DFT results

[PET-OMat-S (machine-learned potential)] GaScGd [I4/mmm] (remark: without LO-TO splitting): highest Γ-point phonon frequency = 252 cm^-1
[DFT-PBEsol] NaS [Cmce] (remark: doubtful: it relaxed to a cell whose proportions differ from the given one's by over 8%): hole conductivity effective mass (directional harmonic mean) = 1.399 mₑ